Compound	Symmetry	System	Theory	Remark	Electromigration wind-force coefficient K, Z*_wind × ρ, with j parallel to the jump vector (negative = force in the direction of electron flow) [micro-ohm cm]
Ag (metallic silver)	Fm3̄m	vacancy-mediated Ag self-diffusion jump, 2.9 Å hop along (0, 0.5, 0.5) in fractional coordinates	r2SCAN + a wind-force scattering model	this method missed its lab check	-57
Al (aluminium)	Fm3̄m	exchange of a solute W atom with a neighboring Al vacancy, 2.83 Å hop along (0, 0.5, 0.5) in fractional coordinates	RPBE + a wind-force scattering model	the same calculation in r2SCAN missed its lab check	-1511
Rh (elemental rhodium)	Fm3̄m	exchange of a solute Mn atom with a neighboring Rh vacancy, 2.69 Å hop along (0, 0.5, 0.5) in fractional coordinates	PBEsol + a wind-force scattering model	the same calculation in r2SCAN missed its lab check; its sign is often wrong in transition metals	25
Cu	Fm-3m	jump of one solute Ag atom into a neighboring Cu vacancy, 2.53 Å jump with fractional vector 0, 0.5, 0.5	LAK + a wind-force scattering model	the same calculation in r2SCAN missed its lab check	-37